Formula	Symmetry	Method	Result
Fe2Mo3O12	Ia-3d	r²SCAN+U	net magnetization 0.00 μ_B/atom
TaNbN2	Pmm2	r2SCAN meta-GGA	ΔE_f -1.34 eV atom⁻¹
orthorhombic NdNiGe	Pnma, #62	DFT (PBEsol)	G 44 GPa; Young's modulus 114 GPa
tetragonal TaW2ReAs	P4/nmm, #129	r2SCAN meta-GGA	ρ 16.72 g cm⁻³; E_coh per atom 6.99 eV atom⁻¹; electronic density of states at the Fermi level N(E_F) 0.499 per eV per atom